- CuInSnO<sub>4</sub> in Imma, no. 74: PBEsol net moment 0.0 μB/atom
- awaruite (Ni<sub>3</sub>Fe), (111)-oriented surface, 8.2 Å film: vdW-DF-cx net moment 1.2 μB/atom
- CoSb<sub>2</sub>Te<sub>4</sub> in R-3m, no. 166: rev-vdW-DF2 net moment 0.1 μB/atom
- Pd<sub>2</sub>Ni<sub>3</sub> in I4/mmm, no. 139: PBE net moment 0.5 μB/atom